Simulation summary

SnCd2S3 [C2/m, #12], ordered variant in Immm by GGA-PBEsol -> density of states within about 0.4 eV of the Fermi level 0.132 states/eV per atom
hcp tantalum [P63/mmc, #194] by mBEEF -> density of states within about 0.2 eV of the Fermi level 1.190 states/eV per atom, mean Fermi velocity 5.373 10⁵ m/s
Ta5Rh [Cmmm], +1% uniaxial strain along [100] by PET-OMAD-S (machine-learned potential) -> volume 16.9 Å³ per atom
Hg2PdMg4 [R-3m, #166], at the lattice parameters of Mg4PdZn2 by MACE-MPA-0 (machine-learned potential) -> elastic constant C44 24.00 GPa, Poisson's ratio (Hill average) 0.353, longitudinal speed of sound in a polycrystal 4.017 km/s, transverse speed of sound in a polycrystal 1.917 km/s, elastic Debye temperature 241.3 K